crystal  space group  case  theory  remark  defect formation energy [eV]
Ga3In3As4Sb2  Pm  neutral gallium vacancy (VGa) (site 3 of 3), vs. pure elements, 24 atoms/cell  rev-vdW-DF2  doubtful: it includes the strain energy of another functional's geometry  1.3
Mo2Ta3  P4/mmm  neutral molybdenum vacancy (VMo) (site 2 of 2), 40-atom cell, Ta-rich growth conditions  r2SCAN  -  2.9
Hf2RuSi2  C2/m  neutral Ru vacancy, 30-atom cell, from the pure elements  LDA  doubtful: it includes the strain energy of another functional's geometry  2.4
Ga4ZnMg3  P-1  neutral gallium-on-magnesium antisite defect (GaMg) (12-fold site), vs. pure elements, 32 atoms/cell  r2SCAN  -  0.1
Al5PtCo4  P4/mmm  neutral cobalt vacancy (VCo) (site 2 of 2), vs. pure elements, 40 atoms/cell  r²SCAN+rVV10  -  1.4
CuAgIrY3Mg3  P3  neutral carbon interstitial defect (C_i), vs. pure elements, 27 atoms/cell  MACE-MPA-0 (machine-learned potential)  -  0.9
Ba2OsHO6  Cm  neutral O vacancy (site 5 of 5), 30-atom cell, from the pure elements  HSE06  not the ground state; doubtful: it includes the strain energy of another functional's geometry  1.3
Al3Pd4Ti  R-3m  neutral aluminum-on-titanium antisite defect (AlTi), vs. pure elements, 32 atoms/cell  PET-OMat-S (machine-learned potential)  -  -0.5
InPtV6  Pm-3  neutral platinum-on-indium antisite defect (Pt_In), vs. pure elements, 32 atoms/cell  PET-OMat-S (machine-learned potential)  -  -2.4
Ga6InSb7  Cm  neutral indium-on-gallium antisite defect (InGa) (site 5 of 6), vs. pure elements, 42 atoms/cell  MACE-MPA-0+D3(BJ) (machine-learned potential)  -  0.2
LaKGeS4  P21  neutral germanium-on-sulfur antisite defect (GeS) (site 4 of 4), vs. pure elements, 28 atoms/cell  HSE06  -  3.9
Pb2RuCaO6  P21/c  neutral lead vacancy (VPb), vs. pure elements, 40 atoms/cell  N12  doubtful: it includes the strain energy of another functional's geometry  2.6
GaIn5P4Sb2  C222  neutral indium vacancy (VIn) (site 1 of 3), vs. pure elements, 24 atoms/cell  MS1  doubtful: it includes the strain energy of another functional's geometry  2.4
AgNiPd6  P4/mmm  neutral palladium vacancy (VPd) (next to 4 Ni and 8 Pd), vs. pure elements, 32 atoms/cell  HSE06  doubtful: it includes the strain energy of another functional's geometry  1.1
MoFeRhNi  I-4m2  neutral Fe vacancy, 36-atom cell, from the pure elements  MACE-MPA-0 (machine-learned potential)  -  1.4
Al3Pt12Nb  P4/mmm  neutral aluminum vacancy (VAl) (site 1 of 2), vs. pure elements, 32 atoms/cell  r²SCAN+SOC  doubtful: it includes the strain energy of another functional's geometry  3.6
Ga7N3As4  R3  neutral gallium vacancy (VGa) (site 1 of 3), vs. pure elements, 42 atoms/cell  r²SCAN+D3(BJ)-ATM  -  3.0
Na3Ba3PBi2  P31m  neutral fluorine interstitial defect (F_i), vs. pure elements, 27 atoms/cell  HSE06  doubtful: it includes the strain energy of another functional's geometry  -3.9
Sn2GaAu7Sb2  I4/mmm  neutral gold vacancy (VAu) (10-fold site), vs. pure elements, 24 atoms/cell  SevenNet-0 (machine-learned potential)  -  -0.2
AuPd2Se3  P-3m1  neutral interstitial palladium (Pd_i), vs. pure elements, 36 atoms/cell  HSE06  doubtful: it includes the strain energy of another functional's geometry  -0.3
Y8As3Te4S  R-3m  neutral tellurium vacancy (VTe) (site 1 of 2), vs. pure elements, 32 atoms/cell  r2SCAN  -  4.0
InMnHfS3  Cmcm  neutral indium vacancy (VIn), vs. pure elements, 36 atoms/cell  r²SCAN+rVV10  not the ground state; doubtful: it includes the strain energy of another functional's geometry  -0.2
In3PAs2  P3m1  neutral As vacancy (site 1 of 4), 48-atom cell, from the pure elements  HSE06  doubtful: it includes the strain energy of another functional's geometry  2.8
LaPt4Ge12  Im-3  neutral Ge interstitial, 34-atom cell, from the pure elements  MACE-MPA-0 (machine-learned potential)  -  1.7
MgY8S4  C2/m  neutral Mg-on-Y antisite (site 1 of 2), 26-atom cell, from the pure elements  r²SCAN+D3(BJ)  -  1.5
YTiNO2  I212121  neutral O interstitial, 40-atom cell, from the pure elements  HSE06  doubtful: it includes the strain energy of another functional's geometry  1.7
PtRh2  I4/mmm  neutral rhodium vacancy (VRh), 27-atom cell, Pt-rich growth conditions  PBEsol  -  1.7
Sn4S6SeTe  R3m  neutral sulfur vacancy (VS) (site 2 of 2), vs. pure elements, 24 atoms/cell  HSE06  doubtful: it includes the strain energy of another functional's geometry  1.4
NiCo5Se8  I-4m2  neutral selenium vacancy (VSe) (next to 4 Co), vs. pure elements, 28 atoms/cell  r²SCAN+rVV10  doubtful: it includes the strain energy of another functional's geometry  2.3
Mo3Nb2Ta  Pmma  neutral tantalum-on-molybdenum antisite defect (TaMo) (site 2 of 3), vs. pure elements, 24 atoms/cell  PET-MAD-S 1.6 (machine-learned potential)  -  -0.1
MnSb2O6  P-31m  neutral interstitial manganese (Mn_i), vs. pure elements, 27 atoms/cell  AM05  doubtful: it includes the strain energy of another functional's geometry  1.8
Ba3Mn2CoO9  R3m  neutral Ba vacancy (site 2 of 3), 30-atom cell, from the pure elements  MS-B86bl  doubtful: it includes the strain energy of another functional's geometry  7.8